First-principles data

| Formula | Symmetry | Method | Result |
|---|---|---|---|
| monoclinic ordered Hf$_{0.5}$Zr$_{0.5}$VSeTe$_3$ | Pm | PBEsol+DMFT | largest lasting moment of a d shell in the paramagnet 1.547 μB; largest instantaneous moment of a d shell 2.285 μB; mass enhancement of the quasiparticles 2.471 |
| monoclinic Fe$_3$Pt$_5$CoNi | Pm | PBEsol+DMFT | largest lasting moment of a d shell in the paramagnet 2.651 μB; largest instantaneous moment of a d shell 2.864 μB |